Computed values

Mg7Sb (space group P-6m2), neutral Mg vacancy (site 3 of 3), 48-atom cell, Mg-rich; OFR2 (remark: doubtful: it includes the strain energy of another functional's geometry); ΔE<sub>f</sub>: 0.61 eV
Ti2Rh (space group I4/mmm), (001) surface, 19.4 Å film; vdW-DF-C09; electronic DOS in a window of about ±0.2 eV centered on the Fermi energy: 1.067 states/eV per atom
monoclinic ScBi<sub>2</sub>SbSe<sub>6</sub> (space group Cm); HSE06+D3; lattice constant a: 19.67 angstrom; b-axis length: 4.012 angstrom; unit-cell parameter c: 7.044 angstrom; crystallographic density D<sub>x</sub>: 6.364 g/cm³; avg. NN distance r<sub>NN</sub>: 2.745 angstrom; lattice parameter β (conventional cell): 96.47 deg
IrAl3 (space group P42/mnm), Fe substituting for Ir, 1 in 8; r2SCAN; calculated energy of the lowest unoccupied state relative to the highest occupied state: 0.000 eV
triclinic niobium trisulfide, Ta incorporated on the Nb sublattice (Ta<sub>Nb</sub>) (site 1 of 2), on 1 of 8 sublattice sites; r²SCAN+D3(BJ); energy of substitution: 0.21 eV
tetragonal MnCo<sub>3</sub>Ga<sub>4</sub> (space group P4/mmm); TM; electronic DOS in a window of about ±0.4 eV centered on the Fermi energy: 0.570 states/eV per atom; spin polarization near the Fermi level: 11.72 %; largest single-site spin moment (m<sub>max</sub>): 2.415 μ_B
orthorhombic Sc<sub>2</sub>Cu<sub>2</sub>Sn(110) (space group Cmmm), t<sub>film</sub> = 3.9 Å; HISS; calculated energy band gap: 0.00 eV
rhombohedral In<sub>3</sub>Ga<sub>4</sub>P<sub>7</sub> (space group R3m), neutral Ga-on-P antisite defect (Ga<sub>P</sub>) (site 7 of 7), 42-atom cell, chemical potentials of the pure elements; MS0 (remark: doubtful: it includes the strain energy of another functional's geometry); ΔE<sub>f</sub>: 2.54 eV
trigonal CoIn<sub>8</sub> (space group P31m), neutral In vacancy (V<sub>In</sub>) (next to 9 In), 27 atoms/cell; LDA; electronic DOS in a window of about ±0.4 eV centered on the Fermi energy: 0.610 states/eV per atom
monoclinic LaPt<sub>4</sub>Al<sub>3</sub> (space group C2/m); HSE06; electronic DOS in a window of about ±0.4 eV centered on the Fermi energy: 0.222 states/eV per atom
rhombohedral Nb<sub>2</sub>VWC<sub>3</sub>(11-20) (space group R3m), t<sub>film</sub> = 7.7 Å; r2SCAN; vacuum work function: 3.71 eV
Ti<sub>2</sub>ZnN MAX phase, Bi incorporated on the Ti sublattice (Bi<sub>Ti</sub>), 6.25% Bi doping; r2SCAN; electronic DOS in a window of about ±0.4 eV centered on the Fermi energy: 0.448 states/eV per atom